With HSE06, on the structure from r2SCAN+rVV10, of the electrons alone, at long wavelengths, we obtain for K2BrCl5 in C2/m a birefringence Δn calculated with HSE06 of 0.739 and a refractive index n (HSE06) of 1.789.

Calculations on HfO(ClO2)2 in C222 with HSE06, on the structure from r2SCAN, of the electrons alone, at long wavelengths yield a birefringence Δn calculated with HSE06 of 0.309 and a refractive index n (HSE06) of 1.685.

Calculations on K2Ti(BO3)2 in R-3m with HSE06, on the structure from r2SCAN, of the electrons alone, at long wavelengths yield a birefringence Δn calculated with HSE06 of 0.232 and a refractive index n (HSE06) of 1.817.

Calculations on Cs2HgF4 in I4/mmm with HSE06, on the structure from r2SCAN, of the electrons alone, at long wavelengths yield a birefringence Δn calculated with HSE06 of 0.007 and a refractive index n (HSE06) of 1.555.

With HSE06, on the structure from r2SCAN, of the electrons alone, at long wavelengths, we obtain for TlClO2 in Cmcm a birefringence Δn calculated with HSE06 of 0.187 and a refractive index n (HSE06) of 1.882.

With HSE06, on the structure from r2SCAN, of the electrons alone, at long wavelengths, we obtain for tetragonal LaOCl in P4/nmm a birefringence Δn calculated with HSE06 of 0.050 and a refractive index n (HSE06) of 1.967.

Calculations on Au2S in Pn-3m with HSE06, on the structure from r2SCAN+rVV10, of the electrons alone, at long wavelengths yield a birefringence Δn calculated with HSE06 of 0.000 and a refractive index n (HSE06) of 2.499.

With HSE06, on the structure from r2SCAN, of the electrons alone, at long wavelengths, we obtain for CuSCN in P63mc a birefringence Δn calculated with HSE06 of 0.468 and a refractive index n (HSE06) of 2.004.

Calculations on NaBr2(ClO2) in C2 with HSE06, on the structure from r2SCAN, of the electrons alone, at long wavelengths yield a birefringence Δn calculated with HSE06 of 0.725 and a refractive index n (HSE06) of 1.723.

With HSE06, on the structure from r2SCAN, of the electrons alone, at long wavelengths, we obtain for LiBeAs in P4/nmm a birefringence Δn calculated with HSE06 of 0.312 and a refractive index n (HSE06) of 2.855.

With HSE06, on the structure from r2SCAN, of the electrons alone, at long wavelengths, we obtain for Pt(CN)2 in Cm a birefringence Δn calculated with HSE06 of 0.516 and a refractive index n (HSE06) of 1.805.

With HSE06, on the structure from r2SCAN, of the electrons alone, at long wavelengths, we obtain for CdCN2 in R-3m a birefringence Δn calculated with HSE06 of 0.631 and a refractive index n (HSE06) of 1.997.

With HSE06, on the structure from r2SCAN, of the electrons alone, at long wavelengths, we obtain for K2Hf(BO3)2 in P-3 a birefringence Δn calculated with HSE06 of 0.159 and a refractive index n (HSE06) of 1.642.

Calculations on HgZn2(PO4)2 in P-1 with HSE06, on the structure from r2SCAN, of the electrons alone, at long wavelengths yield a birefringence Δn calculated with HSE06 of 0.146 and a refractive index n (HSE06) of 1.606.

Calculations on NaSb(BO3)2 in R-3 with HSE06, on the structure from r2SCAN, of the electrons alone, at long wavelengths yield a birefringence Δn calculated with HSE06 of 0.185 and a refractive index n (HSE06) of 1.685.

Calculations on Sr2PI in R-3m with HSE06, on the structure from r2SCAN+rVV10, of the electrons alone, at long wavelengths yield a birefringence Δn calculated with HSE06 of 0.066 and a refractive index n (HSE06) of 2.245.

Calculations on LiC2O2 in I4/m with HSE06, on the structure from r2SCAN, of the electrons alone, at long wavelengths yield a birefringence Δn calculated with HSE06 of 0.346 and a refractive index n (HSE06) of 1.540.

With HSE06, on the structure from r2SCAN, of the electrons alone, at long wavelengths, we obtain for BiTaOF6 in Cmme a birefringence Δn calculated with HSE06 of 0.291 and a refractive index n (HSE06) of 1.680.

Calculations on Pb(SCN)2 in P-4m2 with HSE06, on the structure from r2SCAN, of the electrons alone, at long wavelengths yield a birefringence Δn calculated with HSE06 of 0.695 and a refractive index n (HSE06) of 2.111.

Calculations on InAlSb2 in P3m1 with HSE06, on the structure from r2SCAN+rVV10, of the electrons alone, at long wavelengths yield a birefringence Δn calculated with HSE06 of 0.085 and a refractive index n (HSE06) of 3.320.

With HSE06, on the structure from r2SCAN+rVV10, of the electrons alone, at long wavelengths, we obtain for AsP in C2/m a birefringence Δn calculated with HSE06 of 0.691 and a refractive index n (HSE06) of 3.506.

With HSE06, on the structure from r2SCAN, of the electrons alone, at long wavelengths, we obtain for zircon-type TaBO4 a birefringence Δn calculated with HSE06 of 0.017 and a refractive index n (HSE06) of 2.117.

Calculations on PbC4O4 in P4/mmm with HSE06, on the structure from r2SCAN, of the electrons alone, at long wavelengths yield a birefringence Δn calculated with HSE06 of 0.507 and a refractive index n (HSE06) of 2.002.

Calculations on LaBeO(BO3) in P21/c with HSE06, on the structure from r2SCAN, of the electrons alone, at long wavelengths yield a birefringence Δn calculated with HSE06 of 0.059 and a refractive index n (HSE06) of 1.733.

With HSE06, on the structure from r2SCAN, of the electrons alone, at long wavelengths, we obtain for Ni(CN)2 in Fmm2 a birefringence Δn calculated with HSE06 of 0.476 and a refractive index n (HSE06) of 1.723.

With HSE06, on the structure from r2SCAN+rVV10, of the electrons alone, at long wavelengths, we obtain for RbAu3Se2 in P-3m1 a birefringence Δn calculated with HSE06 of 0.297 and a refractive index n (HSE06) of 2.463.

Calculations on NaIn(SeO3)2 in Pnma with HSE06, on the structure from r2SCAN, of the electrons alone, at long wavelengths yield a birefringence Δn calculated with HSE06 of 0.094 and a refractive index n (HSE06) of 1.756.

Calculations on LiBi(CO3)2 in R-3 with HSE06, on the structure from r2SCAN, of the electrons alone, at long wavelengths yield a birefringence Δn calculated with HSE06 of 0.322 and a refractive index n (HSE06) of 1.869.

Calculations on baddeleyite-type ScOF with HSE06, on the structure from r2SCAN, of the electrons alone, at long wavelengths yield a birefringence Δn calculated with HSE06 of 0.155 and a refractive index n (HSE06) of 1.806.

With HSE06, on the structure from r2SCAN, of the electrons alone, at long wavelengths, we obtain for Zn2(HPO3)2·5H2O in P-1 a birefringence Δn calculated with HSE06 of 0.020 and a refractive index n (HSE06) of 1.511.

With HSE06, on the structure from r2SCAN, of the electrons alone, at long wavelengths, we obtain for Sr(SCN)2 in P-4m2 a birefringence Δn calculated with HSE06 of 0.400 and a refractive index n (HSE06) of 1.735.

With HSE06, on the structure from r2SCAN+rVV10, of the electrons alone, at long wavelengths, we obtain for half-Heusler LiZnAs a birefringence Δn calculated with HSE06 of 0.000 and a refractive index n (HSE06) of 3.096.